Relaxed structures from a DFT study of a P vacancy near the interface of pseudomorphic In0.5Ga0.5As on InP(001)

They can include metastable forms and reference structures, such as a clean host or a free molecule. Learned potentials proposed many of the starting structures, and made any amorphous part.

A periodic cell (As56Ga24In72P39, charge +1), relaxed in r2SCAN:
191
Lattice="11.8138 0 0 0 11.8138 0 0 0 35.5036" pbc="T T T"
As 4.382 1.576 0.762
As 10.288 1.576 0.764
As 1.541 4.344 0.762
As 7.446 4.342 0.762
As 4.381 7.483 0.764
As 10.291 7.484 0.76
As 1.54 10.249 0.762
As 7.447 10.251 0.763
In 0.003 0.002 2.203
In 5.91 0.003 2.204
Ga 2.957 2.958 2.239
Ga 8.863 2.958 2.239
In 0.003 5.91 2.203
In 5.91 5.909 2.204
Ga 2.956 8.864 2.239
Ga 8.865 8.865 2.238
As 1.601 1.465 3.686
As 7.508 1.466 3.687
As 4.303 4.454 3.688
As 10.21 4.454 3.687
As 1.601 7.372 3.686
As 7.508 7.373 3.686
As 4.303 10.361 3.688
As 10.211 10.361 3.688
In 5.902 2.957 5.138
In 11.808 2.957 5.138
In 5.901 8.863 5.139
In 11.809 8.864 5.138
Ga 2.948 0.005 5.166
Ga 8.855 0.005 5.166
Ga 2.948 5.913 5.166
Ga 8.855 5.912 5.165
As 4.309 1.485 6.621
As 10.215 1.486 6.623
As 1.578 4.437 6.621
As 7.486 4.436 6.621
As 4.306 7.393 6.625
As 10.216 7.392 6.62
As 1.579 10.342 6.622
As 7.485 10.343 6.62
In 5.893 0.004 8.094
In 11.8 0.004 8.094
Ga 2.941 2.959 8.076
Ga 8.846 2.96 8.081
In 5.893 5.91 8.094
In 11.799 5.912 8.094
Ga 2.937 8.867 8.084
Ga 8.847 8.866 8.076
As 1.58 1.492 9.553
As 7.484 1.491 9.56
As 4.293 4.429 9.557
As 10.199 4.433 9.559
As 1.572 7.398 9.563
As 7.487 7.398 9.553
As 4.292 10.341 9.56
As 10.198 10.338 9.556
Ga 2.931 0.011 11.013
Ga 8.838 0.004 11.012
In 5.882 2.956 11.032
In 11.795 2.959 11.024
Ga 2.932 5.91 11.01
Ga 8.837 5.915 11.011
In 5.888 8.866 11.024
In 11.782 8.866 11.036
As 4.289 1.472 12.504
As 10.203 1.47 12.486
As 1.565 4.447 12.494
As 7.47 4.454 12.491
As 4.295 7.376 12.484
As 10.182 7.382 12.505
As 1.564 10.362 12.489
As 7.468 10.358 12.494
Ga 2.923 2.962 13.941
Ga 8.833 2.956 13.914
Ga 2.931 8.868 13.915
Ga 8.809 8.867 13.947
In 5.875 -0.001 13.987
In 11.784 0.007 13.981
In 5.874 5.912 13.979
In 11.788 5.918 13.972
As 1.581 1.494 15.443
As 7.479 1.515 15.414
As 4.273 4.42 15.441
As 10.182 4.413 15.41
As 1.579 7.424 15.41
As 4.272 10.304 15.43
As 10.183 10.313 15.424
As 7.42 7.439 15.458
Ga 8.823 0.004 16.838
Ga 8.798 5.906 16.812
In 5.879 2.957 16.911
In 11.776 2.953 16.897
Ga 2.953 5.968 16.859
In 0.017 8.904 16.903
Ga 2.93 11.784 16.882
In 5.792 8.857 17.007
As 4.348 1.375 18.339
As 10.229 1.396 18.324
As 1.575 4.515 18.331
As 7.406 4.549 18.334
As 10.21 7.346 18.277
As 7.418 10.434 18.338
As 1.546 10.392 18.409
As 4.183 7.351 18.499
In 11.554 5.681 19.691
In 11.781 0.013 19.899
In 2.935 2.911 19.92
In 8.787 2.933 19.881
In 5.882 5.965 19.918
In 8.841 8.895 19.912
In 5.849 11.77 19.94
In 2.599 8.734 20.249
P 7.364 1.445 21.39
P 1.473 1.455 21.396
P 4.467 4.389 21.363
P 10.309 4.369 21.417
P 7.383 7.407 21.391
P 4.38 10.261 21.394
P 10.399 10.285 21.378
In 0.321 8.77 22.568
In 8.906 11.785 22.844
In 0.027 2.917 22.872
In 5.961 2.941 22.904
In 8.894 5.955 22.866
In 5.927 8.887 22.869
In 2.999 11.809 22.881
In 3.179 5.727 23.055
P 10.511 7.433 24.179
P 10.349 1.465 24.334
P 1.474 4.422 24.348
P 7.432 4.452 24.335
P 1.503 10.302 24.289
P 7.421 10.339 24.332
P 4.462 1.48 24.35
P 4.474 7.412 24.374
In 8.976 8.857 25.728
In 2.99 2.938 25.847
In 8.89 2.956 25.825
In 0.009 5.952 25.803
In 2.952 8.882 25.838
In 0.023 11.78 25.783
In 5.947 11.811 25.826
In 5.967 5.901 25.851
P 7.472 7.407 27.243
P 1.49 1.454 27.27
P 7.413 1.481 27.291
P 4.46 4.437 27.295
P 10.374 4.446 27.271
P 1.499 7.382 27.296
P 4.463 10.339 27.287
P 10.372 10.329 27.277
In 5.962 8.86 28.746
In 2.981 -0.001 28.774
In 0.028 2.954 28.756
In 5.935 2.952 28.78
In 2.98 5.911 28.784
In 8.894 5.911 28.769
In 0.025 8.861 28.779
In 8.891 11.809 28.766
P 4.445 1.488 30.243
P 10.358 1.489 30.231
P 1.504 4.419 30.238
P 7.417 4.431 30.237
P 4.467 7.401 30.227
P 10.355 7.394 30.247
P 1.506 10.333 30.243
P 7.418 10.331 30.238
In 0.02 0.005 31.705
In 8.883 2.955 31.741
In 0.021 5.904 31.706
In 5.93 5.91 31.705
In 2.985 8.862 31.739
In 5.929 11.812 31.703
In 2.972 2.955 31.75
In 8.881 8.862 31.751
P 1.486 1.458 33.202
P 7.395 1.458 33.195
P 4.454 4.459 33.198
P 10.359 4.456 33.2
P 1.494 7.364 33.192
P 7.394 7.365 33.202
P 4.455 10.365 33.2
P 10.361 10.367 33.2
In 2.967 0.002 34.713
In 8.873 0.004 34.712
In 0.012 2.955 34.661
In 5.92 2.955 34.657
In 2.967 5.91 34.711
In 8.874 5.908 34.713
In 0.017 8.861 34.654
In 5.92 8.862 34.661

A periodic cell (As56Ga24In72P39, charge +2, net moment 1 μB), relaxed in r2SCAN:
191
Lattice="11.8138 0 0 0 11.8138 0 0 0 35.5036" pbc="T T T"
As 4.372 1.569 0.772
As 10.279 1.569 0.772
As 1.53 4.335 0.772
As 7.437 4.335 0.772
As 4.372 7.476 0.771
As 10.28 7.476 0.772
As 1.531 10.241 0.771
As 7.437 10.242 0.772
In -0.001 0 2.208
In 5.906 0 2.209
Ga 2.952 2.954 2.244
Ga 8.859 2.954 2.244
In -0.001 5.907 2.209
In 5.906 5.907 2.208
Ga 2.952 8.861 2.244
Ga 8.859 8.861 2.244
As 1.6 1.461 3.688
As 7.508 1.46 3.688
As 10.209 4.45 3.688
As 4.302 4.45 3.688
As 1.601 7.367 3.687
As 7.507 7.367 3.687
As 4.302 10.357 3.688
As 10.209 10.357 3.687
In 5.906 2.956 5.131
In 11.813 2.957 5.132
In -0.001 8.863 5.131
In 5.906 8.864 5.132
Ga 2.952 0.004 5.16
Ga 8.859 0.003 5.161
Ga 2.952 5.911 5.161
Ga 8.859 5.91 5.16
As 4.316 1.484 6.613
As 10.223 1.484 6.614
As 1.586 4.434 6.614
As 7.493 4.432 6.613
As 4.315 7.391 6.614
As 10.223 7.391 6.613
As 1.586 10.339 6.612
As 7.493 10.34 6.614
In 5.906 0.007 8.078
In 11.812 0.005 8.076
Ga 2.952 2.96 8.062
Ga 8.858 2.96 8.063
In 5.905 5.912 8.076
In 11.811 5.913 8.078
Ga 2.952 8.868 8.063
Ga 8.859 8.866 8.062
As 1.595 1.49 9.538
As 7.501 1.49 9.542
As 4.309 4.431 9.541
As 10.213 4.432 9.542
As 1.593 7.4 9.542
As 7.502 7.396 9.538
As 4.307 10.34 9.542
As 10.214 10.339 9.541
Ga 2.952 0.013 10.985
Ga 8.859 0.009 10.986
In 5.906 2.962 11.003
In 11.811 2.959 10.998
Ga 2.952 5.917 10.982
Ga 8.856 5.915 10.986
In 5.908 8.87 10.997
In 11.811 8.872 11.003
As 4.316 1.474 12.472
As 10.222 1.474 12.469
As 1.586 4.454 12.462
As 7.495 4.452 12.473
As 4.319 7.381 12.464
As 10.218 7.381 12.468
As 1.585 10.369 12.47
As 7.493 10.36 12.468
In 5.91 0.013 13.949
Ga 2.953 2.973 13.885
Ga 8.857 2.959 13.895
In 5.901 5.915 13.947
In 11.803 5.908 13.939
Ga 2.959 8.88 13.878
Ga 8.859 8.875 13.89
In 11.81 0.017 13.954
As 1.598 1.54 15.398
As 7.509 1.517 15.402
As 4.303 4.409 15.402
As 10.21 4.408 15.403
As 1.6 7.426 15.369
As 7.508 7.42 15.396
As 4.304 10.318 15.395
As 10.206 10.321 15.398
Ga 2.967 0.039 16.79
Ga 8.858 0.011 16.82
Ga 2.936 5.929 16.781
Ga 8.845 5.9 16.812
In 5.907 2.962 16.887
In 11.803 2.968 16.903
In 0.003 8.858 16.851
In 5.918 8.88 16.876
As 4.368 1.387 18.321
As 10.27 1.382 18.329
As 7.444 4.535 18.326
As 1.58 4.55 18.339
As 4.38 7.246 18.316
As 10.252 7.327 18.305
As 7.446 10.448 18.324
As 1.494 10.49 18.277
In 3.194 9.113 19.631
In 11.657 5.773 19.814
In 5.926 0.031 19.924
In 11.803 0.023 19.948
In 2.952 2.931 19.89
In 8.843 2.945 19.872
In 8.84 8.875 19.884
In 5.936 5.91 19.953
P 1.472 1.497 21.395
P 7.388 1.498 21.405
P 4.442 4.4 21.376
P 10.325 4.387 21.43
P 7.391 7.407 21.396
P 4.458 10.334 21.421
P 10.363 10.29 21.376
In 2.941 0.01 22.87
In 5.914 2.935 22.918
In 11.812 2.92 22.906
In 8.839 5.901 22.877
In 5.932 8.846 22.899
In 11.771 8.857 22.932
In 8.869 11.796 22.868
In 3.085 5.744 23.032
P 1.496 10.309 24.331
P 4.423 1.458 24.355
P 10.329 1.453 24.355
P 1.445 4.41 24.382
P 7.384 4.426 24.36
P 10.336 7.341 24.356
P 4.429 7.397 24.363
P 7.391 10.337 24.351
In 8.861 8.861 25.846
In 5.909 11.805 25.85
In 11.805 11.789 25.837
In 2.964 2.923 25.869
In 8.859 2.939 25.851
In 5.916 5.888 25.863
In 11.808 5.904 25.886
In 2.943 8.855 25.874
P 1.468 1.45 27.304
P 7.381 1.466 27.309
P 4.428 4.422 27.312
P 10.332 4.414 27.316
P 1.476 7.375 27.326
P 7.387 7.378 27.306
P 4.434 10.33 27.31
P 10.34 10.324 27.309
In 5.908 2.943 28.803
In 11.812 2.936 28.801
In 2.955 5.896 28.815
In 8.859 5.896 28.807
In 5.908 8.853 28.803
In 11.81 8.854 28.812
In 2.955 11.802 28.807
In 8.86 11.806 28.802
P 4.423 1.478 30.262
P 10.329 1.474 30.263
P 1.48 4.408 30.261
P 7.386 4.415 30.263
P 4.427 7.385 30.263
P 10.327 7.384 30.264
P 1.481 10.322 30.266
P 7.39 10.322 30.261
In 5.907 5.901 31.733
In 11.812 5.897 31.728
In -0.001 11.808 31.733
In 5.907 11.808 31.728
In 2.953 2.946 31.774
In 8.86 2.947 31.771
In 2.955 8.854 31.773
In 8.858 8.854 31.774
P 1.469 1.448 33.218
P 7.376 1.448 33.215
P 4.434 4.449 33.216
P 10.341 4.448 33.216
P 1.469 7.353 33.213
P 7.376 7.355 33.218
P 4.435 10.357 33.215
P 10.341 10.355 33.217
In 5.907 2.95 34.674
In -0.001 2.95 34.675
In 2.953 5.904 34.728
In 8.86 5.904 34.729
In 0 8.855 34.673
In 5.906 8.857 34.675
In 2.953 11.81 34.729
In 8.86 11.811 34.728

A periodic cell (As56Ga24In72P39, charge +3), relaxed in r2SCAN:
191
Lattice="11.8138 0 0 0 11.8138 0 0 0 35.5036" pbc="T T T"
As 4.374 1.57 0.78
As 10.281 1.571 0.779
As 1.532 4.336 0.779
As 7.439 4.336 0.78
As 4.374 7.478 0.779
As 10.28 7.477 0.78
As 1.532 10.243 0.78
As 7.439 10.243 0.779
In 0 0.001 2.213
In 5.907 0 2.214
Ga 2.953 2.954 2.249
Ga 8.86 2.954 2.25
In 0 5.907 2.214
In 5.907 5.908 2.213
Ga 2.953 8.861 2.25
Ga 8.86 8.861 2.249
As 1.602 1.461 3.688
As 7.509 1.46 3.688
As 4.303 4.451 3.688
As 10.21 4.45 3.688
As 1.602 7.367 3.688
As 7.509 7.367 3.688
As 4.303 10.357 3.688
As 10.21 10.357 3.688
In 0 2.956 5.128
In 5.907 2.956 5.126
In 0 8.863 5.126
In 5.907 8.863 5.128
Ga 2.953 0.003 5.157
Ga 8.86 0.002 5.158
Ga 2.953 5.91 5.157
Ga 8.859 5.909 5.157
As 4.317 1.484 6.606
As 10.224 1.483 6.608
As 1.587 4.432 6.607
As 7.494 4.431 6.606
As 4.316 7.391 6.607
As 10.224 7.39 6.606
As 1.587 10.338 6.606
As 7.494 10.338 6.607
Ga 2.953 2.959 8.05
Ga 2.953 8.868 8.049
In -0.001 0.003 8.064
In 5.906 0.005 8.064
Ga 8.859 2.958 8.05
In 5.905 5.91 8.063
In 11.81 5.91 8.064
Ga 8.86 8.864 8.05
As 1.596 1.487 9.525
As 7.502 1.486 9.527
As 4.309 4.43 9.528
As 10.214 4.43 9.529
As 1.593 7.396 9.524
As 7.503 7.392 9.525
As 4.308 10.339 9.528
As 10.215 10.338 9.529
Ga 2.954 0.011 10.965
Ga 8.859 0.007 10.966
In 5.907 2.958 10.981
In 11.811 2.955 10.977
Ga 2.95 5.917 10.957
Ga 8.855 5.911 10.966
In -0.001 8.867 10.98
In 5.911 8.868 10.975
As 1.586 4.452 12.44
As 4.316 7.38 12.44
As 10.218 7.379 12.448
As 1.587 10.363 12.447
As 7.494 10.358 12.45
As 4.318 1.471 12.454
As 10.22 1.472 12.451
As 7.497 4.444 12.454
Ga 2.965 8.882 13.849
In 5.912 0.011 13.926
In 11.805 0.004 13.919
Ga 2.955 2.974 13.852
Ga 8.856 2.952 13.873
In 5.892 5.906 13.908
In 11.798 5.899 13.908
Ga 8.861 8.873 13.861
As 1.599 7.422 15.335
As 1.6 1.528 15.355
As 7.51 1.51 15.387
As 4.304 4.403 15.38
As 10.209 4.404 15.384
As 7.497 7.414 15.353
As 4.306 10.316 15.379
As 10.204 10.317 15.38
Ga 2.939 5.934 16.733
Ga 2.968 0.047 16.754
Ga 8.859 0.006 16.8
Ga 8.821 5.898 16.763
In 0.014 8.855 16.811
In 5.929 8.873 16.841
In 11.808 2.941 16.853
In 5.908 2.957 16.863
As 1.492 10.498 18.249
As 4.37 1.381 18.305
As 10.272 1.377 18.314
As 1.605 4.521 18.298
As 7.445 4.53 18.308
As 4.387 7.234 18.291
As 10.223 7.34 18.254
As 7.45 10.44 18.313
In 3.284 9.188 19.525
In 11.491 5.577 19.598
In 0.004 0.036 19.929
In 5.926 0.023 19.907
In 2.955 2.913 19.88
In 8.826 2.925 19.855
In 5.945 5.908 19.932
In 8.823 8.858 19.877
P 1.472 1.5 21.393
P 7.378 1.49 21.394
P 4.473 4.371 21.362
P 10.309 4.372 21.431
P 7.379 7.406 21.393
P 4.455 10.332 21.42
P 10.336 10.322 21.357
In 2.952 0.032 22.859
In 8.843 0.012 22.877
In 0.002 2.913 22.905
In 5.938 2.918 22.928
In 8.821 5.904 22.864
In 5.939 8.854 22.9
In 3.271 5.578 23.191
In 11.51 9.153 23.223
P 4.426 1.461 24.366
P 10.331 1.459 24.364
P 1.44 4.404 24.397
P 7.391 4.431 24.369
P 10.308 7.323 24.393
P 4.45 7.411 24.392
P 7.391 10.34 24.361
P 1.529 10.359 24.387
In 11.806 0.022 25.897
In 2.965 2.912 25.902
In 8.862 2.944 25.869
In 0.012 5.911 25.927
In 5.939 5.891 25.901
In 2.945 8.843 25.924
In 8.829 8.864 25.898
In 5.911 11.808 25.868
P 7.383 1.471 27.319
P 4.431 4.425 27.324
P 10.335 4.418 27.329
P 4.439 10.336 27.327
P 10.339 10.33 27.323
P 1.476 1.467 27.35
P 1.477 7.379 27.363
P 7.384 7.378 27.35
In 8.857 -0.001 28.824
In 5.912 2.944 28.823
In 11.809 2.953 28.84
In 2.965 5.891 28.846
In 8.869 5.894 28.842
In 5.902 8.862 28.84
In 11.804 8.866 28.844
In 2.963 11.8 28.842
P 4.428 1.483 30.278
P 10.328 1.478 30.279
P 1.484 4.415 30.285
P 7.388 4.414 30.279
P 4.427 7.387 30.285
P 10.33 7.388 30.285
P 1.482 10.326 30.286
P 7.393 10.328 30.279
In -0.001 0 31.754
In 2.956 2.947 31.797
In 8.86 2.948 31.794
In 0.002 5.904 31.755
In 5.911 5.902 31.754
In 2.953 8.856 31.798
In 8.858 8.859 31.797
In 5.91 11.812 31.751
P 1.471 1.45 33.231
P 7.378 1.45 33.23
P 4.437 4.451 33.229
P 10.342 4.451 33.227
P 1.471 7.357 33.232
P 7.378 7.357 33.231
P 4.437 10.36 33.227
P 10.343 10.359 33.229
In 0 2.953 34.688
In 5.907 2.952 34.689
In 2.955 5.904 34.744
In 8.862 5.905 34.743
In 0 8.859 34.689
In 5.907 8.859 34.688
In 2.955 11.812 34.743
In 8.861 11.812 34.744

A periodic cell (As56Ga24In72P39, charge -2, net moment 1 μB), relaxed in r2SCAN:
191
Lattice="11.8138 0 0 0 11.8138 0 0 0 35.5036" pbc="T T T"
As 4.378 1.567 0.754
As 10.284 1.564 0.755
As 1.537 4.333 0.754
As 7.442 4.332 0.753
As 4.378 7.471 0.754
As 10.286 7.473 0.753
As 1.536 10.238 0.752
As 7.445 10.24 0.755
Ga 2.956 2.953 2.232
Ga 8.862 2.951 2.231
In 0.002 5.904 2.197
In 5.909 5.903 2.198
Ga 2.955 8.859 2.231
Ga 8.864 8.859 2.231
In 0.003 11.809 2.197
In 5.909 11.811 2.197
As 1.597 1.465 3.684
As 7.505 1.464 3.685
As 4.3 4.452 3.687
As 10.208 4.451 3.684
As 1.598 7.371 3.685
As 7.505 7.371 3.684
As 4.301 10.358 3.684
As 10.208 10.357 3.686
In 5.902 2.958 5.146
In 11.808 2.96 5.147
In 5.901 8.866 5.146
In 11.809 8.865 5.146
Ga 2.948 0.008 5.168
Ga 8.854 0.007 5.171
Ga 2.947 5.915 5.173
Ga 8.854 5.914 5.169
As 4.307 1.488 6.625
As 10.213 1.489 6.628
As 1.575 4.446 6.628
As 7.484 4.444 6.624
As 4.305 7.398 6.629
As 10.213 7.395 6.625
As 1.576 10.353 6.623
As 7.482 10.351 6.626
In 5.893 0.015 8.118
In 11.802 0.015 8.116
Ga 2.941 2.969 8.094
Ga 8.845 2.97 8.095
In 5.894 5.92 8.114
In 11.799 5.925 8.12
Ga 2.936 8.88 8.096
Ga 8.846 8.875 8.094
As 1.578 1.508 9.567
As 7.481 1.511 9.57
As 4.292 4.441 9.566
As 10.196 4.441 9.57
As 1.569 7.427 9.57
As 7.483 7.414 9.567
As 10.199 10.347 9.565
As 4.29 10.351 9.571
Ga 2.931 0.027 11.046
Ga 8.841 0.023 11.034
Ga 2.93 5.936 11.029
Ga 8.837 5.931 11.043
In 5.883 2.978 11.068
In 11.796 2.978 11.062
In 5.883 8.88 11.062
In 11.785 8.891 11.076
As 4.285 1.496 12.521
As 10.203 1.482 12.505
As 1.562 4.49 12.501
As 7.462 4.483 12.518
As 4.287 7.39 12.506
As 10.191 7.393 12.519
As 1.56 10.394 12.522
As 7.471 10.384 12.501
In 5.878 0.022 14.021
Ga 2.917 3.007 13.971
Ga 8.841 2.984 13.951
In 5.867 5.941 14.044
In 11.796 5.947 14.034
Ga 2.918 8.881 13.964
Ga 8.812 8.887 13.971
In 11.794 0.052 14.051
As 7.48 1.545 15.429
As 10.184 4.434 15.439
As 4.268 10.333 15.437
As 10.198 10.316 15.438
As 1.559 1.6 15.473
As 4.252 4.451 15.482
As 1.578 7.448 15.467
As 7.437 7.471 15.474
Ga 8.84 0.022 16.85
Ga 2.904 0.034 16.867
Ga 8.837 5.958 16.871
In 5.875 2.987 16.953
In 11.799 3.079 17.031
Ga 2.911 5.959 16.98
In 5.789 8.875 17.029
In 11.789 8.889 17.005
As 4.333 1.403 18.348
As 10.245 1.41 18.324
As 7.419 4.571 18.346
As 7.421 10.464 18.326
As 10.289 7.238 18.379
As 1.581 10.44 18.367
As 1.45 4.691 18.523
As 4.206 7.388 18.522
In 11.8 0.006 19.907
In 2.918 2.992 19.909
In 8.825 2.96 19.897
In 8.861 8.87 19.856
In 5.907 0.033 19.951
In 5.865 5.948 19.958
In 2.695 8.872 20.3
In 0.001 6.146 20.352
P 10.416 10.241 21.346
P 1.481 1.47 21.392
P 7.404 1.478 21.405
P 10.311 4.339 21.403
P 4.428 4.415 21.407
P 7.407 7.395 21.39
P 4.506 10.347 21.405
In 0.391 8.466 22.216
In 2.831 6.008 22.732
In 8.928 11.741 22.814
In 0.007 2.924 22.882
In 5.915 2.944 22.886
In 8.908 5.893 22.863
In 5.933 8.849 22.881
In 2.968 11.765 22.862
P 10.512 7.413 24.158
P 1.446 10.155 24.15
P 4.446 1.444 24.344
P 10.365 1.407 24.335
P 1.515 4.406 24.32
P 7.414 4.415 24.343
P 4.445 7.334 24.309
P 7.446 10.307 24.337
In 0.007 5.898 25.729
In 2.961 8.845 25.725
In 8.991 8.793 25.702
In 0.062 11.673 25.696
In 2.968 2.926 25.797
In 8.895 2.912 25.786
In 5.926 5.888 25.792
In 5.945 11.777 25.787
P 1.487 1.394 27.233
P 1.5 7.355 27.249
P 7.454 7.367 27.234
P 7.408 1.448 27.281
P 4.452 4.407 27.283
P 10.373 4.409 27.256
P 4.449 10.298 27.254
P 10.379 10.292 27.261
In 0.029 2.903 28.699
In 5.929 2.929 28.742
In 2.966 5.891 28.731
In 8.89 5.878 28.726
In 0.037 8.821 28.729
In 5.952 8.828 28.701
In 2.979 11.778 28.726
In 8.898 11.775 28.722
P 4.441 1.457 30.225
P 10.355 1.459 30.218
P 1.497 4.387 30.21
P 7.413 4.404 30.227
P 4.456 7.374 30.212
P 10.356 7.364 30.227
P 1.506 10.302 30.228
P 7.412 10.303 30.217
In 2.969 2.933 31.711
In 8.883 2.93 31.711
In 0.021 5.875 31.67
In 5.925 5.889 31.673
In 2.982 8.837 31.712
In 8.881 8.837 31.711
In 0.022 11.791 31.672
In 5.929 11.789 31.671
P 1.483 1.439 33.188
P 7.391 1.437 33.184
P 4.449 4.439 33.184
P 10.357 4.435 33.189
P 1.487 7.34 33.181
P 7.391 7.346 33.188
P 4.453 10.346 33.19
P 10.357 10.345 33.186
In 0.012 2.938 34.642
In 5.919 2.94 34.636
In 0.015 8.843 34.634
In 5.92 8.847 34.642
In 2.966 5.893 34.691
In 8.873 5.894 34.691
In 2.967 11.801 34.691
In 8.873 11.8 34.69

A periodic cell (As56Ga24In72P39, charge +3), relaxed in r2SCAN:
191
Lattice="11.8138 0 0 0 11.8138 0 0 0 35.5036" pbc="T T T"
As 4.373 1.561 0.754
As 10.278 1.56 0.755
As 1.535 4.321 0.756
As 7.441 4.321 0.754
As 4.371 7.466 0.754
As 10.28 7.467 0.755
As 1.534 10.226 0.752
As 7.442 10.229 0.755
Ga 2.958 2.945 2.239
Ga 8.864 2.945 2.239
In 0.004 5.898 2.191
In 5.911 5.898 2.191
Ga 2.956 8.851 2.237
Ga 8.864 8.852 2.239
In 0.005 11.804 2.19
In 5.911 11.805 2.191
As 1.6 1.452 3.679
As 7.507 1.452 3.679
As 4.303 4.453 3.68
As 10.21 4.452 3.679
As 1.601 7.359 3.679
As 7.508 7.359 3.679
As 4.303 10.359 3.678
As 10.21 10.359 3.679
In 0.003 2.957 5.135
In 5.91 2.955 5.133
In 0.003 8.862 5.133
In 5.91 8.863 5.134
Ga 2.956 0.002 5.175
Ga 8.862 0.002 5.176
Ga 2.955 5.91 5.176
Ga 8.863 5.909 5.175
As 4.316 1.494 6.616
As 10.221 1.495 6.616
As 1.583 4.436 6.62
As 7.491 4.433 6.616
As 4.314 7.402 6.616
As 10.223 7.401 6.617
As 1.584 10.34 6.616
As 7.49 10.342 6.618
In 0.001 0.014 8.096
In 5.908 0.016 8.102
Ga 2.954 2.968 8.095
Ga 8.86 2.968 8.097
In 0.002 5.925 8.105
In 5.908 5.921 8.096
Ga 2.953 8.876 8.096
Ga 8.861 8.874 8.095
As 1.59 1.5 9.554
As 7.497 1.502 9.561
As 4.309 4.45 9.555
As 10.211 4.452 9.557
As 1.591 7.414 9.563
As 7.497 7.406 9.553
As 4.304 10.359 9.558
As 10.213 10.359 9.554
Ga 2.949 0.028 11.034
Ga 8.862 0.026 11.034
In -0.001 2.978 11.035
In 5.907 2.983 11.045
Ga 2.955 5.933 11.032
Ga 8.854 5.932 11.034
In -0.001 8.898 11.046
In 5.906 8.884 11.035
As 4.309 1.501 12.497
As 10.224 1.499 12.497
As 1.583 4.473 12.488
As 7.488 4.477 12.506
As 4.319 7.402 12.496
As 10.219 7.405 12.49
As 1.576 10.398 12.508
As 7.489 10.376 12.489
Ga 2.948 2.997 13.946
Ga 8.865 2.991 13.949
Ga 2.946 8.893 13.934
Ga 8.86 8.897 13.941
In 5.91 0.037 13.988
In 0.003 0.063 14.026
In 5.905 5.944 14.018
In 11.81 5.938 13.992
As 7.505 1.545 15.42
As 4.286 4.443 15.444
As 10.219 4.44 15.438
As 1.597 7.445 15.419
As 7.533 7.438 15.443
As 4.296 10.347 15.412
As 10.21 10.345 15.424
As 1.578 1.609 15.465
Ga 2.958 0.071 16.826
Ga 8.863 0.045 16.855
In 5.907 2.99 16.926
Ga 2.895 5.919 16.881
Ga 8.895 5.937 16.906
In 11.774 8.848 16.918
In 5.918 8.904 16.9
In 0.008 3.083 17.03
As 4.352 1.426 18.338
As 10.282 1.415 18.342
As 7.45 4.555 18.346
As 4.393 7.264 18.328
As 1.479 10.512 18.277
As 7.434 10.484 18.324
As 10.331 7.279 18.416
As 1.475 4.728 18.51
In 3.21 9.153 19.613
In 5.933 0.076 19.944
In 2.894 2.985 19.878
In 8.908 3.018 19.906
In 8.853 8.892 19.856
In 11.783 0.024 19.977
In 5.948 5.932 19.985
In 0.142 6.292 20.335
P 1.474 1.499 21.394
P 7.437 1.516 21.394
P 4.459 4.377 21.364
P 10.409 4.475 21.384
P 7.43 7.406 21.397
P 4.476 10.347 21.412
P 10.367 10.264 21.377
In 0.062 8.551 22.598
In 5.922 2.897 22.909
In 11.782 2.935 22.871
In 8.867 5.854 22.884
In 5.947 8.832 22.875
In 2.907 11.781 22.869
In 8.887 11.769 22.852
In 3.141 5.66 23.075
P 1.429 10.161 24.177
P 4.411 1.423 24.334
P 10.339 1.435 24.332
P 10.363 7.348 24.303
P 4.441 7.382 24.345
P 7.392 10.325 24.336
P 1.442 4.379 24.382
P 7.38 4.397 24.351
In 0.004 11.693 25.727
In 8.864 2.91 25.826
In 5.923 5.868 25.846
In 11.794 5.905 25.844
In 2.91 8.846 25.803
In 8.887 8.835 25.79
In 5.904 11.781 25.826
In 2.958 2.885 25.854
P 1.452 1.378 27.245
P 7.38 1.442 27.291
P 4.427 4.396 27.292
P 10.338 4.393 27.288
P 1.48 7.356 27.297
P 7.403 7.363 27.274
P 4.418 10.297 27.27
P 10.349 10.299 27.276
In 0.003 2.892 28.741
In 5.91 2.921 28.773
In 2.953 5.875 28.778
In 8.863 5.874 28.77
In 0.001 8.831 28.774
In 5.906 8.828 28.753
In 2.951 11.773 28.765
In 8.868 11.779 28.76
P 4.42 1.452 30.233
P 10.333 1.451 30.235
P 1.477 4.373 30.223
P 7.39 4.395 30.241
P 4.43 7.363 30.237
P 10.331 7.362 30.24
P 1.483 10.299 30.245
P 7.389 10.297 30.228
In 2.955 2.924 31.736
In 8.866 2.926 31.735
In 0.003 5.869 31.687
In 5.91 5.882 31.699
In 2.959 8.832 31.739
In 8.859 8.835 31.736
In 0.003 11.788 31.7
In 5.91 11.786 31.689
P 1.471 1.43 33.197
P 7.378 1.429 33.19
P 4.436 4.43 33.193
P 10.345 4.43 33.195
P 1.47 7.329 33.188
P 7.378 7.338 33.197
P 4.44 10.339 33.194
P 10.342 10.338 33.194
In 0.004 2.934 34.649
In 5.911 2.934 34.644
In 0.004 8.837 34.641
In 5.911 8.842 34.648
In 2.957 5.887 34.699
In 8.865 5.888 34.7
In 2.959 11.795 34.7
In 8.863 11.796 34.699
